Calculations on an atomically thin sheet of Bi2GeTe4 with GGA-PBE (remark: doubtful) yield an ionization potential (IP) of 4.65 eV.
Calculations on an atomically thin sheet of GaInTe2 with GGA-PBE (remark: doubtful) yield an ionization potential (IP) of 5.41 eV.